Task: estimate the DFT-r2SCAN result for LaPt2Al2 (space group P4/nmm).
Answer: ħω_p 4.54 eV, v_F,rms 4.55 ×10⁵ m/s, ρλ 11.8 ×10⁻¹⁶ Ω m², smallest intraband plasma frequency 2.63 eV, largest principal plasma frequency 5.23 eV and figure of merit ρλ along the optimal transport axis 8.91 ×10⁻¹⁶ Ω m²

Task: estimate the DFT-r2SCAN result for Ag4SrAs2 (space group R-3m).
Answer: ħω_p 1.35 eV, v_F,rms 4.25 ×10⁵ m/s, ρλ 121 ×10⁻¹⁶ Ω m², smallest intraband plasma frequency 1.34 eV, largest principal plasma frequency 1.36 eV and figure of merit ρλ along the optimal transport axis 112 ×10⁻¹⁶ Ω m²

Task: estimate the DFT-r2SCAN result for CuNi8Ca3 (space group R3m).
Answer: ħω_p 2.68 eV, v_F,rms 2.37 ×10⁵ m/s, ρλ 19.2 ×10⁻¹⁶ Ω m², smallest intraband plasma frequency 2.31 eV, largest principal plasma frequency 2.84 eV and figure of merit ρλ along the optimal transport axis 17.2 ×10⁻¹⁶ Ω m²

Task: estimate the DFT-r2SCAN result for Hf3Fe2Ir (space group P4/mmm).
Answer: ħω_p 4.12 eV, v_F,rms 5.13 ×10⁵ m/s, ρλ 15.5 ×10⁻¹⁶ Ω m², smallest intraband plasma frequency 3.97 eV, largest principal plasma frequency 4.41 eV and figure of merit ρλ along the optimal transport axis 14.8 ×10⁻¹⁶ Ω m²